Simulation summary

Crystal  Symmetry  System  Theory  Remark  Result  experiment
aqueous Ge(OH)3-OGe(OH)3 + HF2⁻ reaction (Ge–O cleavage, GeO2 cluster model)  -  4 additional explicit water molecules, 1 M etchant, associative mechanism  ωB97M-V/SMD//B3LYP-D4  this method missed its lab check  Eel(reactant complex) − Eel(separated reactants) -75.2 kJ mol⁻¹; electronic energy of the Ge–F bond-forming first transition state with respect to the separated reactants -57.9 kJ mol⁻¹; ΔE_elec of the first intermediate (adduct) vs. separated reactants -82.3 kJ mol⁻¹; ΔE_elec of the H-transfer transition state TS2 vs. separated reactants -72.7 kJ mol⁻¹; E_elec rel. to isolated reactants (2nd intermediate, adduct) -74.1 kJ mol⁻¹; ΔEel of the Ge–O bond-breaking transition state TS3 vs. separated reactants -64.1 kJ mol⁻¹  -
zinc telluride (ZnTe)  -  Zn vacancy (V_Zn), total magnetic moment 1 μB for q = -1 and 0 μB for q = -2  HISS  -  mass-weighted lattice relaxation ΔQ between the -1 and -2 charge states 4.12 amu^½ Å; largest single-atom relaxation between charge states -1 and -2 0.21 Å  -
interstitial oxygen in amorphous Ga2O3  -  average over sites  HSE06 (relaxed in HSE06) + transition-state theory with r2SCAN prefactors  a learned potential made the glass; not checked against measurements; it may sooner change its charge at most sites; a lower hop is often missed  log10 of the O-O bond-switching rate per second to another O pair over the lowest barrier, charge 0, T = 100 °C -6.6; log10 of the O-O bond-switching rate per second to another O pair over the lowest barrier, charge 0, T = 250 °C -0.9; log10 of the O-O bond-switching rate per second to another O pair over the lowest barrier, charge 0, T = 400 °C 2.2  -
hexagonal titanium (Ti)  P63/mmc  (11-29) surface plane, stepped surface with (0001) terraces, unreconstructed  RPBE on rescaled PBEsol geometries  not checked against measurements  surface energy σ 1.9 J/m^2  Ti (Im-3m): mean surface energy 1.7 J/m² (high temperature, near melting point)
the product complex of the gas-phase ligand exchange WBr5 + AlCl3 → WBr4Cl + AlBrCl2  -  doublet  PW6B95-D3(BJ)//ωB97X-D3(BJ)  not checked against measurements; strong spin-orbit coupling is left out  enthalpy change from the free reactants at 298 K -107.1 kJ mol⁻¹  -
bare Ta(110)  -  ordered monolayer of the sulfonic acid C4H10O3S (R-SO3H → RSO3* + ½ H2, R = butyl), 4.35 molecules per nm², 1 per cell  rev-vdW-DF2  -  number of gauche defects in the tails 0 per cell; average number of molecule–surface bonds 3 per molecule; avg. bond length, adsorbate O to substrate Ta 2.27 Å  -
corundum (aluminum oxide)  -  Li substitutional on Al (Li_Al), total magnetic moment 1 μB for q = +1 and 0 μB for q = 0  DD-r2SCAN + one-dimensional multiphonon theory with HSE06 coupling  from an extrapolated curve; such values missed their lab check badly, and real capture can be far faster  hole-capture cross section of the 0 charge state at 300 K, direct multiphonon process 2.3e-15 cm²  -
reactant complex of the gas-phase ligand exchange SiH2(CH2CH3)(N(CH3)2) + Zn(C2H5)2 → SiH(CH2CH3)2(N(CH3)2) + ZnH(C2H5)  -  spin-zero state  ωB97X-D3(BJ)  -  entropy change from the isolated reactants at 298 K and 1 bar -189.5 J/(mol K); d(N–Zn) of the additional bond between the reactants 2.35 Å; Mayer bond order of the additional N–Zn bond between the two reactants 0.16; sum of Hirshfeld charges on the atoms of the first reactant 0.14 e  -
second transition state in the aqueous cleavage of the Si-N bond of Si(OSiH3)2(NH2)-NHSiH3 (a cluster model of silicon oxynitride) by H3PO4 with H3O⁺  -  3 further explicit waters, etchant at 1 mol/L, its parts already together, associative path; at this point: H transfer  B3LYP-D4/C-PCM  -  Si–N distance to the leaving group 1.799 Å; magnitude of the unstable-mode frequency 966 cm^-1  -
solid Lu(C5Me5)2(allyl)  -  molecular solid, space group: I-4, formula units per primitive cell: 4  rev-vdW-DF2  this method missed its lab check on differences between like compounds; this functional's sublimation energies depend on the pseudopotentials  electronic sublimation energy (no vibrational corrections) 129.4 kJ mol⁻¹; ΔH_sub(298 K) estimated as ΔE_static − 2RT 124.4 kJ mol⁻¹; negative of the intermolecular lattice energy 133.7 kJ mol⁻¹; molecular relaxation energy (gas-phase minimum minus isolated molecule at its crystal geometry) -4.3 kJ mol⁻¹  -
a-In-Zn-O (cation ratio In:Zn = 2:1)  -  Zn atom (bonded to 4 O; 3.83 Å from the defect) at an O vacancy with one H 2.7 Å away (charge -1; as H on metal; the missing O was bonded to 3 In and 1 Zn; the metals nearest to the vacant site are In at 1.5 Å, In at 2.1 Å, Zn at 2.2 Å, In at 2.4 Å and In at 3.7 Å)  HSE06 on r2SCAN geometries  such values missed their lab check; a learned potential made the glass; it may ionize in a larger cell; metals trap two of the electrons, and in HSE06 such forms are almost never as stable as charge +1  electric quadrupole interaction constant C_Q(⁶⁷Zn) 10.3 MHz  -
Ru(0001)-(2×2) with 0.25 ML of O in hcp sites  -  Cl atom (in Cl4W; bonded to W) of reacted WCl6 (split into Cl4W (on O and Ru) and 2 × Cl (on Ru)), surface coverage 0.99 nm⁻²  r2SCAN ΔSCF on r2SCAN+rVV10 geometries  its lab check passed, but had no case like this; other products may be lower  Cl 2p3/2 BE (vs. EF, one-point calibration to experiment) 197.79 eV  -
β-ZrF4(100) with one additional formula unit of ZrF4  -  reaction Zr* + 4 F* + CH3CN(g) → ZrF4(CH3CN)(g) at the added Zr atom (originally bonded to 6 F), surface unit cell of 1.54 nm²  r2SCAN+rVV10  not checked against measurements  overall energy of reaction per atom etched 1.23 eV  -
a-In–Ga–Zn–O with cation ratio In:Ga:Zn = 1:1:2  -  hydroxyl's H at interstitial H (charge +1)  LAK on r2SCAN geometries  such values missed their lab check, which had only other elements; a learned potential made the glass; some sites include a lasting rearrangement of the glass  mean magnitude of the ²H quadrupolar coupling constant C_Q over the 3 sites whose O is bonded to 1 In and 1 Ga 0.214 MHz; size of the quadrupole coupling C_Q of ²H (mean over the 3 sites where its O is bonded to 1 In, 1 Ga and 1 Zn) 0.215 MHz; mean magnitude of the ²H quadrupolar coupling constant C_Q over the 9 sites whose O is bonded to 1 In and 2 Zn 0.224 MHz; size of the quadrupole coupling C_Q of ²H, mean over the 3 sites where its O is bonded to 3 Zn 0.259 MHz  -
hexagonal cobalt (Co)  P63/mmc  [0001] step on the (10-10) surface, vicinal surface: (6-1-50), unreconstructed, step height: one layer, terrace width: 13.5 Å, terrace termination: short d12, edge termination: 2nd lowest PBEsol energy, min. CN: 5 (Co), site average: Co atoms with CN 9, r_cut = 2.92 Å  DFT (PBEsol)  -  atomic shift from the bulk-truncated position perpendicular to the vicinal plane (positive toward the vacuum) 0.00 Å; average bond length change relative to bulk -0.9 %; occupied d-band center relative to the Fermi level -2.08 eV; site-resolved magnetic moment 1.68 μ_B  -
a single Cr adatom at a B step (with a triangular microfacet) of Pd(111)  -  -  r2SCAN+rVV10  this method missed its lab check on metal adatoms; the adatom is metastable, as it's lower once it enters or rearranges the surface; the slab's magnetism may be an artefact  adsorption energy at the base of the step, with respect to an isolated atom (negative means binding) -3.859 eV  -